compound & symmetry & functional & resistivity times mean free path along worst axis [×10⁻¹⁶ Ω m²] \\
\hline
Y3Mg3PtAl2 & P-62m & r²SCAN & 30.1 \\
Y2Mg3Au4 & P-3m1 & r²SCAN & 19.2 \\
Sc4ZnGa & P21/m & r²SCAN & 32.5 \\
Sc6O5N & C2/m & r²SCAN & 13.7 \\